First-principles data

At the MACE-MPA-0+D3(BJ) (machine-learned potential) level, trigonal ordered TlGaS1.5Te0.5 in No. 156 (at 1 GPa) shows a volume of 26.3 Å³ per atom. At the TM level, trigonal KFeO6Cl in No. 149 shows a formation energy of -0.53 eV per atom. According to LDA, cubic PtMgIn in No. 216 has a density of states within about 0.4 eV of the Fermi level of 0.422 states/eV per atom and a highest zone-centre vibration of the computed cell of 247.7 cm⁻¹. At the LDA level, cubic KNaRbIrH6 in No. 216 (remark: without LO-TO splitting) shows a highest zone-center phonon of 2230 cm⁻¹.